Computed values

## amorphous In-Ga oxide (In:Ga = 1:5), Ga atom (bonded to 4 O; 3.05 Å from the defect) at an O vacancy (charge +2; the missing O was bonded to 1 In and 2 Ga; nearest metals Ga at 2.1 Å, In at 2.3 Å, Ga at 3.1 Å, Ga at 3.5 Å and In at 3.6 Å)
r²SCAN results
remark: not checked against measurements; a learned potential made the glass; without the cell's charged background, about 0.2 eV higher per unit of positive charge; with the core hole its sign may differ
initial-state Ga 1s core-level binding energy shift relative to the Ga average in the defect-free film: 0.56 eV
initial-state Ga 1s core-level shift (CLS) from the same atom's binding energy in the pristine structure: 0.70 eV

## a-Ga-Zn-O (cation ratio Ga:Zn = 1:1), Ga atom (bonded to 4 O; 3.89 Å from the defect) at an O vacancy (charge 0; the missing O was bonded to 1 Ga and 3 Zn; nearest metals Zn at 1.6 Å, Zn at 1.6 Å, Zn at 1.9 Å, Ga at 2.2 Å and Ga at 3.2 Å)
r²SCAN results
remark: not checked against measurements; a learned potential made the glass; with the core hole its sign may differ
initial-state Ga 1s core-level binding energy shift relative to the Ga average in the defect-free film: 0.23 eV
initial-state Ga 1s core-level shift (CLS) from the same atom's binding energy in the pristine structure: -0.06 eV

## amorphous In-Ga-Zn oxide (In:Ga:Zn = 3:2:1), Ga atom (bonded to 5 O; 3.20 Å from the defect) at interstitial H (charge -1; as H on metal; nearest metals In at 1.9 Å, In at 2.2 Å, In at 2.7 Å, In at 2.8 Å and Ga at 2.9 Å)
r²SCAN results
remark: not checked against measurements; a learned potential made the glass; usually not the lowest form at this charge; without the cell's charged background, about 0.2 eV higher per unit of positive charge; with the core hole its sign may differ
initial-state Ga 1s core-level binding energy shift relative to the Ga average in the defect-free film: -0.20 eV
initial-state Ga 1s core-level shift (CLS) from the same atom's binding energy in the pristine structure: -0.09 eV

## amorphous InGaZnO_x (In/Ga/Zn molar ratio 2/1/2), Ga atom (bonded to 4 O; 3.88 Å from the defect) at interstitial H (charge +1; as a hydroxyl; nearest metals Zn at 2.5 Å, In at 2.7 Å, Zn at 2.7 Å, In at 2.8 Å and In at 3.5 Å)
r²SCAN results
remark: not checked against measurements; a learned potential made the glass; includes a lasting rearrangement of the glass; without the cell's charged background, about 0.2 eV higher per unit of positive charge; with the core hole its sign may differ
initial-state Ga 1s core-level binding energy shift relative to the Ga average in the defect-free film: -0.15 eV
initial-state Ga 1s core-level shift (CLS) from the same atom's binding energy in the pristine structure: -0.06 eV

## a-Ga-Zn-O (cation ratio Ga:Zn = 5:1), Ga atom (bonded to 5 O; 3.89 Å from the defect) at an O vacancy (charge 0; the missing O was bonded to 2 Ga and 1 Zn; nearest metals Ga at 1.6 Å, Ga at 1.7 Å, Zn at 2.6 Å, Ga at 3.0 Å and Ga at 3.3 Å)
r²SCAN results
remark: not checked against measurements; a learned potential made the glass; with the core hole its sign may differ
initial-state Ga 1s core-level binding energy shift relative to the Ga average in the defect-free film: 0.11 eV
initial-state Ga 1s core-level shift (CLS) from the same atom's binding energy in the pristine structure: -0.04 eV

## a-In-Ga-O (cation ratio In:Ga = 1:2), Ga atom (bonded to 5 O; 2.59 Å from the defect) at an O vacancy holding one H (charge -1; as H on metal; the missing O was bonded to 2 Ga; nearest metals Ga at 1.4 Å, Ga at 1.7 Å, Ga at 2.6 Å, In at 2.9 Å and In at 3.5 Å)
r²SCAN results
remark: not checked against measurements; a learned potential made the glass; metals trap two of the electrons, and in HSE06 such forms are almost never as stable as charge +1; without the cell's charged background, about 0.2 eV higher per unit of positive charge; with the core hole its sign may differ
initial-state Ga 1s core-level binding energy shift relative to the Ga average in the defect-free film: -0.12 eV
initial-state Ga 1s core-level shift (CLS) from the same atom's binding energy in the pristine structure: -0.03 eV

## a-Ga-Zn-O (cation ratio Ga:Zn = 1:2), Ga atom (neighbours O at 1.82, 1.83 and 1.85 Å; H at 1.71 Å; nearest metal Zn at 3.07 Å; 1.71 Å from the defect) at an O vacancy holding one H (charge +1; as H on metal; the missing O was bonded to 3 Ga; nearest metals Ga at 1.8 Å, Ga at 1.9 Å, Ga at 2.5 Å, Zn at 3.4 Å and Zn at 3.6 Å)
r²SCAN results
remark: not checked against measurements; a learned potential made the glass; includes a lasting rearrangement of the glass; without the cell's charged background, about 0.2 eV higher per unit of positive charge; with the core hole its sign may differ
initial-state Ga 1s core-level binding energy shift relative to the Ga average in the defect-free film: 0.73 eV
initial-state Ga 1s core-level shift (CLS) from the same atom's binding energy in the pristine structure: 0.51 eV

## amorphous In-Ga oxide (In:Ga = 1:1), Ga atom (neighbours O at 1.83, 1.87, 1.87 and 2.29 Å; H at 1.73 Å; nearest metal Ga at 3.09 Å; 1.73 Å from the defect) at an O vacancy holding two H (charge +2; as one H on metal and a hydroxyl; the missing O was bonded to 3 Ga; nearest metals Ga at 1.9 Å, Ga at 2.0 Å, Ga at 2.4 Å, In at 3.3 Å and Ga at 3.3 Å)
r²SCAN results
remark: not checked against measurements; a learned potential made the glass; without the cell's charged background, about 0.2 eV higher per unit of positive charge; with the core hole its sign may differ
initial-state Ga 1s core-level binding energy shift relative to the Ga average in the defect-free film: 0.80 eV
initial-state Ga 1s core-level shift (CLS) from the same atom's binding energy in the pristine structure: 0.73 eV

## amorphous InGaZnO_x (In/Ga/Zn molar ratio 3/1/2), Ga atom (bonded to 4 O; 3.15 Å from the defect) at an O vacancy (charge +2; the missing O was bonded to 2 In and 1 Zn; nearest metals Zn at 2.2 Å, In at 2.6 Å, In at 2.6 Å, Zn at 2.9 Å and In at 3.1 Å)
r²SCAN results
remark: not checked against measurements; a learned potential made the glass; without the cell's charged background, about 0.2 eV higher per unit of positive charge; with the core hole its sign may differ
initial-state Ga 1s core-level binding energy shift relative to the Ga average in the defect-free film: 0.08 eV
initial-state Ga 1s core-level shift (CLS) from the same atom's binding energy in the pristine structure: 0.09 eV

## amorphous InGaZnO_x (In/Ga/Zn molar ratio 1/2/1), Ga atom (bonded to 4 O; 3.24 Å from the defect) at an O vacancy holding two H (charge 0; as two H on metals; the missing O was bonded to 1 In, 1 Ga and 1 Zn; nearest metals Zn at 1.8 Å, Ga at 2.1 Å, In at 2.6 Å, Ga at 3.1 Å and Ga at 3.2 Å)
r²SCAN results
remark: not checked against measurements; a learned potential made the glass; with the core hole its sign may differ
initial-state Ga 1s core-level binding energy shift relative to the Ga average in the defect-free film: -0.05 eV
initial-state Ga 1s core-level shift (CLS) from the same atom's binding energy in the pristine structure: -0.05 eV

## Ga2O3 with an amorphous structure, Ga atom (with a share of the trapped electrons; neighbours O at 1.92, 2.03, 2.10 and 2.14 Å; nearest metal Ga at 2.52 Å; 2.58 Å from the defect) at an O vacancy holding one H (charge -1; as H on metal; the missing O was bonded to 3 Ga; nearest metals Ga at 2.0 Å, Ga at 2.0 Å, Ga at 2.6 Å, Ga at 2.7 Å and Ga at 3.0 Å)
r²SCAN results
remark: not checked against measurements; a learned potential made the glass; metals trap two of the electrons; without the cell's charged background, about 0.2 eV higher per unit of positive charge; with the core hole its sign may differ
initial-state Ga 1s core-level binding energy shift relative to the Ga average in the defect-free film: 0.17 eV
initial-state Ga 1s core-level shift (CLS) from the same atom's binding energy in the pristine structure: -0.03 eV

## amorphous InGaZnO_x (In/Ga/Zn molar ratio 1/4/1), Ga atom (bonded to 4 O; 2.47 Å from the defect) at an O vacancy (charge +2; the missing O was bonded to 1 In and 2 Ga; nearest metals In at 1.8 Å, Ga at 2.2 Å, Ga at 2.5 Å, In at 3.2 Å and Ga at 3.5 Å)
r²SCAN results
remark: not checked against measurements; a learned potential made the glass; includes a lasting rearrangement of the glass; without the cell's charged background, about 0.2 eV higher per unit of positive charge; with the core hole its sign may differ
initial-state Ga 1s core-level binding energy shift relative to the Ga average in the defect-free film: 0.41 eV
initial-state Ga 1s core-level shift (CLS) from the same atom's binding energy in the pristine structure: 0.49 eV

## amorphous In-Ga-Zn oxide (In:Ga:Zn = 3:1:1), Ga atom (bonded to 5 O; 3.29 Å from the defect) at interstitial H (charge -1; as H on metal; nearest metals In at 1.9 Å, In at 1.9 Å, Ga at 3.2 Å, Ga at 3.3 Å and Ga at 3.3 Å)
r²SCAN results
remark: not checked against measurements; a learned potential made the glass; usually not the lowest form at this charge; without the cell's charged background, about 0.2 eV higher per unit of positive charge; with the core hole its sign may differ
initial-state Ga 1s core-level binding energy shift relative to the Ga average in the defect-free film: 0.00 eV
initial-state Ga 1s core-level shift (CLS) from the same atom's binding energy in the pristine structure: 0.10 eV

## a-Ga-Zn-O (cation ratio Ga:Zn = 2:1), Ga atom (bonded to 5 O; 3.43 Å from the defect) at interstitial H (charge +1; as a hydroxyl; nearest metals Ga at 2.2 Å, Ga at 2.4 Å, Ga at 2.6 Å, Ga at 3.1 Å and Zn at 3.3 Å)
r²SCAN results
remark: not checked against measurements; a learned potential made the glass; without the cell's charged background, about 0.2 eV higher per unit of positive charge; with the core hole its sign may differ
initial-state Ga 1s core-level binding energy shift relative to the Ga average in the defect-free film: 0.09 eV
initial-state Ga 1s core-level shift (CLS) from the same atom's binding energy in the pristine structure: -0.01 eV

## amorphous InGaZnO_x (In/Ga/Zn molar ratio 4/1/1), Ga atom (bonded to 4 O; 3.60 Å from the defect) at an O vacancy holding one H (charge +1; as H on metal; the missing O was bonded to 2 In, 1 Ga and 1 Zn; nearest metals Ga at 1.6 Å, Zn at 2.1 Å, In at 2.4 Å, In at 2.5 Å and Ga at 3.2 Å)
r²SCAN results
remark: not checked against measurements; a learned potential made the glass; without the cell's charged background, about 0.2 eV higher per unit of positive charge; with the core hole its sign may differ
initial-state Ga 1s core-level binding energy shift relative to the Ga average in the defect-free film: -0.01 eV
initial-state Ga 1s core-level shift (CLS) from the same atom's binding energy in the pristine structure: 0.12 eV

## amorphous InGaZnO_x (In/Ga/Zn molar ratio 4/2/3), Ga atom (with a share of the trapped electrons; neighbours O at 1.84, 1.90 and 2.02 Å; nearest metal Zn at 2.50 Å; 1.49 Å from the defect) at an O vacancy (charge 0; the missing O was bonded to 1 In, 1 Ga and 2 Zn; nearest metals Ga at 1.5 Å, Zn at 1.7 Å, Zn at 2.1 Å, In at 2.4 Å and Zn at 3.4 Å)
r²SCAN results
remark: not checked against measurements; a learned potential made the glass; with the core hole its sign may differ
initial-state Ga 1s core-level binding energy shift relative to the Ga average in the defect-free film: 0.13 eV
initial-state Ga 1s core-level shift (CLS) from the same atom's binding energy in the pristine structure: 0.17 eV